First-principles data

Q: What does PET-OMAD-S (machine-learned potential) give for the Sn_Bi defect in BiTl2YS4 (No. 10) (1/4 substitution)?
A: The substitution energy E_sub is 0.18 eV.

Task: estimate the GAM result for the Bi_As defect (site 2 of 3) in Al2Ga4PAs5 (No. 146) (1/20 substitution) (remark: doubtful: it includes the strain energy of another functional's geometry).
Answer: substitution energy E_sub 1.30 eV

Task: estimate the r²SCAN+D3(BJ) result for Li substituting for Na (site 2 of 2) in Na2CdSnS4 (I-4) (1 in 8).
Answer: substitution energy E_sub 0.15 eV

Q: What does HSE06+D3(BJ) give for the In_Bi defect (next to 2 S and 4 Te) in Bi2Sb4STe8 (No. 1) (1/4 substitution) (remark: doubtful: it includes the strain energy of another functional's geometry)?
A: The substitution energy E_sub is -0.26 eV.

Q: What does DFT (r2SCAN) give for the In_Sn defect (site 3 of 3) in BiSn5Se6 (No. 12) (1/20 substitution) (remark: doubtful: the cells may differ in a second way, such as a distortion that only some of them made, so their differences needn't come from the stated change)?
A: The substitution energy E_sub is -0.80 eV.

Q: What does DFT-PBEsol give for the Hf_Ti defect in Al6WTi (No. 12) (1/6 substitution)?
A: The substitution energy E_sub is 0.25 eV.

Task: estimate the hybrid DFT (HSE06) result for the Hf_La defect (12-fold site) in Sn5La2 (No. 10) (1/8 substitution) (remark: doubtful: this method may have relaxed the cell to another structure than the given one).
Answer: substitution energy E_sub 2.50 eV

Task: estimate the SevenNet-l3i5 (machine-learned potential) result for Au substituting for Ti (15-fold site) in Ti5Ge3 (P63/mcm) (1 in 20).
Answer: substitution energy E_sub 1.10 eV

Q: What does hybrid DFT (HSE06) give for Y substituting for Pd (next to 5 Pd and 5 Ti) in Ti3Pd5 (P4/mmm) (1 in 20)?
A: The substitution energy E_sub is 1.64 eV.

Q: What does hybrid DFT (HSE06) give for a substitutional vanadium impurity at the Zn site in ordered Cd0.5Zn0.5Te (No. 156) (1/9 substitution) (remark: doubtful: it includes the strain energy of another functional's geometry)?
A: The substitution energy E_sub is 0.28 eV.

Task: estimate the r²SCAN+rVV10 result for Ge substituting for Si in CaZrSi2O7 (C2) (1 in 6) (remark: doubtful: it includes the strain energy of another functional's geometry).
Answer: substitution energy E_sub 3.75 eV

Task: estimate the DFT-PBEsol result for the Bi_Se defect (site 3 of 3) in SnPb4S2Se3 (No. 160) (1/12 substitution).
Answer: substitution energy E_sub 1.86 eV

Q: What does DFT-PBEsol give for Sb substituting for Cu in Cu3N (Pm-3m) (1 in 24) (remark: doubtful)?
A: The substitution energy E_sub is 1.10 eV.

Task: estimate the DFT-PBEsol result for the Se_O defect (site 2 of 3) in ordered Hg0.25Zn0.75O (No. 31) (1/16 substitution).
Answer: substitution energy E_sub 1.81 eV

Q: What does r²SCAN+SOC give for the La_Ba defect (site 2 of 2) in 9R-RuBaO3 (No. 166) (1/6 substitution) (remark: doubtful: it includes the strain energy of another functional's geometry)?
A: The substitution energy E_sub is -1.18 eV.

Task: estimate the hybrid DFT (HSE06) result for the Si_P defect (site 1 of 4) in AlGa5P6 (No. 25) (1/12 substitution).
Answer: substitution energy E_sub 2.66 eV